Simulation summary

Compound  Method  Threshold voltage [V]  Channel charge [10¹²/cm²]
WC/2.2 nm HfO<sub>2</sub>/0.4 nm SiO<sub>2</sub> gate stack with 1 N in the O layer and 3 Pt in the contact atomic layer  drift-diffusion with the PBEsol/HSE06 barrier  0.704  0.434